DFT results

## Si2N2O [Cmc21], N on O's site next to N on O's site, charge -1, spin 1/2, about Cs symmetry
r2SCAN on HSE06 geometries results
remark: this charge is never the stable one
sum of N atomic spin populations: 0.98 electrons
sum of O atomic spin populations: 0.01 electrons
sum of Si atomic spin populations: 0.00 electrons